Calculated properties

Experiment gives BaO (Fm-3m) a band gap of 4.2 eV (single crystal). NiAs-type BaO (P6<sub>3</sub>/mmc, no. 194) was studied in DD-r²SCANH with spin-orbit coupling, where its calculated band gap E<sub>g</sub> equals 4.70 eV.

Within the Bethe-Salpeter equation (on r²SCAN's bands), Na2Be2O3 (I213) is found to have a S<sub>1</sub> exciton binding energy (BSE) of 1.146 eV, an energy of the first bright exciton relative to the lowest singlet exciton of 333 meV, a total oscillator strength f<sub>tot</sub> of the first bright exciton of 1.24 per nm³, a lowest bright exciton oscillator strength for optimally polarised light of 1.2 per nm³ and a singlet–triplet exchange splitting of the lowest exciton of 151.2 meV.

Within r2SCAN, K2NiF4-type CoLaSrO<sub>4</sub> (I4mm, no. 107) is found to have a density ρ of 6.40 g/cc and a cohesive energy (E<sub>coh</sub>) of 5.79 eV per atom.

Within r2SCAN, MgNi2Bi (Fm-3m) is found to have a density ρ of 9.34 g/cc, a cohesive energy (E<sub>coh</sub>) of 3.28 eV per atom and a density of states at the Fermi energy of 0.445 per eV per atom.